DFT results

crystal & symmetry & case & method & remark & result & expt. \\
\hline
AlScB$_2$N$_4$ & Pm & - & SevenNet-0 (machine-learned potential) & without LO-TO splitting & ω$_{max}$(Γ) 980 cm^-1 & - \\
tetragonal ClLuO$_{4}$Sb$_{2}$ & P4/mmm, No. 123 & (100) biaxial strain, ε = +2.4% & GGA-PBEsol & without LO-TO splitting & ω$_{max}$(Γ) 551 cm^-1 & - \\
GeNi$_3$Si$_2$ & P4mm & lattice parameters set to PtNi$_3$Si$_2$ values & r2SCAN meta-GGA & - & calculated VBM–CBM gap 0.00 eV & - \\
TaGeP & P4/nmm & - & HSE06 hybrid DFT & without LO-TO splitting & ω$_{max}$(Γ) 372 cm^-1 & - \\
Rb3Cl2Br & P-3m1 & - & GGA-PBEsol & - & shear modulus (VRH average) 7.93 GPa; E$_{VRH}$ 20.39 GPa; stiffness matrix element C11 25.92 GPa; stiffness matrix element C12 8.91 GPa; stiffness matrix element C13 12.77 GPa & - \\
Al$_2$Cu$_4$TiSc & P4/mmm & - & HSE06 hybrid DFT & - & calculated VBM–CBM gap 0.00 eV & - \\
GeSSe & Cc & - & HSE06 hybrid DFT & - & calculated VBM–CBM gap 3.10 eV & - \\
Al$_3$Pt$_2$ & P$\bar{3}$m1 & - & GGA-PBEsol & - & bulk modulus K 167 GPa & - \\
In2AlN3 & P3m1 & -1% uniaxial strain along [0001] & r2SCAN meta-GGA & - & strain energy 1.307 meV/atom; longitudinal stress in uniaxial tension (+) or compression (−) -2.832 GPa & - \\
BiGaBa & P3m1 & - & MS2 & doubtful: the gap is so narrow that the bands may be crossed or inverted & calculated VBM–CBM gap 0.13 eV & - \\
PdMg$_5$ & P4/mmm & - & HSE06 hybrid DFT & without LO-TO splitting & ω$_{max}$(Γ) 271 cm^-1 & - \\
orthorhombic SnS & Pnma & - & HSE06 hybrid DFT & - & calculated VBM–CBM gap 1.36 eV & band gap = 1.1 eV \\
Ga$_2$V$_5$ZrN$_2$ & Amm2 & - & HSE06 hybrid DFT & - & electronic density of states near the Fermi level (within about 0.2 eV) 0.374 states/eV per atom & - \\
AgZrHf & I4mm & - & GGA-PBEsol & - & lowest zone-center optical phonon frequency (negative if imaginary) 111.8 cm^-1; phonon-limited in-plane resistivity ρ$_{ab}$ at 300 K 23.18 micro-ohm cm; c-axis electron-phonon resistivity at 300 K 16.93 micro-ohm cm; EPC constant λ 0.272; electron mean free path λ (300 K) 9.330 nm & - \\
PbAg$_2$O$_2$ & C2/c & under biaxial strain of +2.4% in the (010) plane & HSE06 hybrid DFT & - & calculated VBM–CBM gap 2.35 eV & - \\
MgScCuSn & F-43m & - & HISS & - & shear modulus (VRH average) 31.47 GPa; E$_{VRH}$ 82.38 GPa; stiffness matrix element C11 96.75 GPa; stiffness matrix element C12 59.34 GPa; stiffness matrix element C44 44.60 GPa; Hill-averaged Poisson ratio 0.309 & - \\
Ta$_2$Ca$_3$O$_8$ & R$\bar{3}$m & - & DD-RSH-CAM & - & calculated VBM–CBM gap 7.34 eV & - \\
Hf2PtNiGe2 & R3m & on the lattice of Ti2PtNiGe2 & r2SCAN meta-GGA & - & lowest zone-center optical phonon frequency (negative if imaginary) 98.56 cm^-1 & - \\
L21 AlRu$_2$Nb & - & ε_[001] = -1.6%, uniaxial & HSE06 hybrid DFT & - & lowest zone-center optical phonon frequency (negative if imaginary) 212.9 cm^-1 & - \\
Al$_2$GaInN$_4$ & I$\bar{4}$2m & - & r2SCAN meta-GGA & - & cell length a 4.565 Å; c lattice constant 9.066 Å; crystal density 5.177 g/cc; mean NN distance 1.943 Å; shortest Al–neighbor distance in the first coordination shell 1.909 Å; longest Al–X distance (X = first-shell neighbor) 1.909 Å & - \\
PbFe$_3$Ge$_2$ & P$\bar{6}$m2 & lattice parameters set to Fe$_3$Sn$_2$Pb values & r2SCAN+rVV10 & - & electronic density of states near the Fermi level (within about 0.2 eV) 0.598 states/eV per atom; spin polarisation of the electronic states near the Fermi level -21.29 %; largest on-site spin moment 2.881 μB & - \\
SrBaAsI & R3m & under biaxial strain of -0.8% in the (11$\bar{2}$0) plane & vdW-DF2 & - & strain energy 0.892 meV/atom; half-trace of the in-plane stress tensor (compression negative) -0.402 GPa & - \\
CsRbMgSe2 & I-4m2 & - & r2SCAN+rVV10 & - & atomic volume 36.7 Å³ per atom & - \\
Cd$_3$Mg$_2$SSe$_4$ & Imm2 & - & r2SCAN meta-GGA & - & hole eff. mass (directional harmonic avg.) 0.672 m_0 & - \\